Computed values

| crystal | case | functional | remark | infrared intensity (per cell, field normal to the surface) [km/mol] |
|---|---|---|---|---|
| SiO$_{2}$(101) (α-cristobalite, 4.9 single silanols/nm²) | band of the Si-O stretch of OH bonded to Si (mixed with the motion of the slab's own bonds; the higher in wavenumber of 2 such; one mode per cell) at the reacting site after the step O-HfCl3* + H2O2 → O-HfCl2(OOH)* + HCl (earlier: HfCl4 binds at O-H and loses Cl as HCl), 1.6 nm² cell | HSE06-D3(BJ) | not checked against measurements; the product may have lower forms | 11 |
| H-covered Si(001)-2×1 | band of the rock of SiH2 bonded to two Si (mixed with the rock of GeH2 bonded to two Si; one mode per cell) at the reacting site before the step H* + H* → H2(g) (with one atom from each of two neighbouring top atoms that aren't dimerised (SiH-H and GeH-H); each site atom also has an outer H), 2.4 nm² cell | DFT-PBEsol | not checked against measurements; less sure, as it couples to atoms that were held | 0.1 |
| W(110) (clean) | band of the in-plane vibration of H bonded to three W (the lower in wavenumber of 2 such; 2 modes per cell) at the reacting site after the step H2 → H* + H* (H2 dissociates at a bond to H), 1.1 nm² cell | DFT-PBEsol | not checked against measurements; the product may have lower forms | 0.0 |
| β-Si$_{3}$N$_{4}$(0001) surface terminated with 6.0 NH$_{2}$ and 6.0 NH per nm² | band of the N-H stretch of weakly hydrogen-bonded NH2 bonded to Si (one mode per cell) at the reacting site before the step N-HfCl2(NH2)* + NH3 → N-HfCl(NH2)2* + HCl (earlier: HfCl4 binds at N-H and loses Cl as HCl, then NH3 replaces the grafted group's Cl with NH2, releasing HCl), 1.5 nm² cell | r²SCAN+rVV10 | not checked against measurements | 14 |
| Mo(110) (clean) | band of the Si-H stretch of SiH bonded to four Mo (one mode per cell) at the reacting site after the step SiH2* → SiH* + H* (earlier: SiH4 dissociates at its bond to H, then the fragment gives H to the face), 1.1 nm² cell | r²SCAN+rVV10 | not checked against measurements; the product may have lower forms | 34 |
| H-terminated diamond(111) (one H per surface C atom) | band of the bend of CH bonded to three C (mixed with the motion of the slab's own bonds; 8 modes per cell) at the reacting site after the step C-H* + Hf(NMe2)4 → C-Hf(NMe2)3* + HNMe2, 0.9 nm² cell | r²SCAN+rVV10 | not checked against measurements; the product may have lower forms | 1.4 |
| clean Si$_{0.25}$Ge$_{0.75}$(001)-2×1 slab | band of the rock of AsH2 bonded to Si (one mode per cell) at the reacting site after the step AsH3(g) → AsH2* + H* (at the two atoms of one dimer (bare Si and bare Si)), 2.5 nm² cell | r²SCAN+rVV10 | not checked against measurements; the product may have lower forms | 1.7 |
| Cu(111) (clean) | band of the bend of CH bonded to two C and Cu (the 7th highest in wavenumber of 8 such; 2 modes per cell) at the reacting site after the step RuCp2 → Ru(C5H5)* + C5H5*, 0.9 nm² cell | rev-vdW-DF2 | not checked against measurements; the product may have lower forms | 23 |